DFT results

According to r2SCAN+rVV10, Cl2 Dy1 H1 [P21/m, no. 11] (remark: 4f moments left out) has a net spin moment of 0.0 μ_B/atom. At the r2SCAN level, Ag1 Ca1 Si2 [Cmcm, no. 63] shows a mass density of 4.32 g/cc, an E_compound − E_competing phases of 42 meV/atom, an atomisation energy per atom of 3.92 eV atom⁻¹ and a DOS at the Fermi level of 0.22 per eV per atom. According to r2SCANh, Mg2 O8 Sn3 [P63mc, no. 186] has a high-frequency dielectric constant of 3.38, a frequency of the softest optical mode at the Brillouin-zone center of 77 cm⁻¹ and a highest phonon frequency at Γ with the non-analytical term correction of 698 cm⁻¹. According to r2SCAN+rVV10, As2 Mn1 Sr2 [Ibam, no. 72] has an αV/3 at 300 K (r2SCAN, full QHA) of 13.9 ×10⁻⁶ K⁻¹ and a fraction of the positive contribution to thermal expansion canceled by modes with negative Grüneisen parameters at 300 K (r2SCAN) of 0.00 %.